Simulation summary

Y2BiN (P4/nmm), elements: metals by r2SCAN → energy of the cheapest swap of two unlike atoms 7.97 eV
BiSc(BO3)2 (R-3) by r2SCAN → energy of formation -2.63 eV per atom
RaAgAuGeS4 (P21212) by HSE06 with spin-orbit coupling where it matters, at 300 K → density-of-states mass of the holes in HSE06 1.13 mₑ
ZrTl2 (P4/mmm) by r2SCAN → volume 29.2 Å³ per atom
bismuth(III) oxide (Pa-3), ion: Cu, by: interstitial, directions: 1 by a learned potential (on structures that it relaxed and DFT didn't) → migration barrier for interstitial Cu along the easiest path, by a learned potential 0.76 eV
LiRh5In6 (Pmmn) by r²SCAN+rVV10 → energy of formation -0.51 eV per atom
CuCdAlS3 (Cm) by r2SCAN → bulk modulus 76 GPa
ZnBeTe2 (R3m), H_i by r²SCAN, against HSE06's band edges → defect's donor level, below the conduction-band bottom 2.07 eV, defect's acceptor level, above the valence-band top 0.54 eV, defect's deepest level, from the nearer band edge 0.54 eV, formation energy of interstitial H⁺ at the valence-band top 1.47 eV
Be4CdPo3Te2 (Imm2), H_i by a hydrogen-like model (on r²SCAN's band mass) (remark: a hydrogen-like estimate) → defect's acceptor level, above the valence-band top 0.05 eV, defect's deepest level, from the nearer band edge 0.05 eV
Ta10Ge6Si(21-30) (P-31m) by r2SCAN → work function 4.62 eV
Li6O2Te (Fd-3m) by r2SCAN → energy of formation -1.68 eV per atom
Li2ZnZr2N4 (Pm) by HSE06 → volume 11.0 Å³ per atom
TaCoNi2(201) (Pmmn) by r2SCAN → work function 4.61 eV
Li5Ag4CuSc6In4O20 (C2/m) by r2SCAN → electronic permittivity by r2SCAN 4.58
Ga4Ge3O12 (P2/m) by HSE06 with spin-orbit coupling where it matters, at 300 K → density-of-states mass of the electrons in HSE06 0.29 mₑ
KNb2O4 (Pmmn) by r2SCAN → volume 14.5 Å³ per atom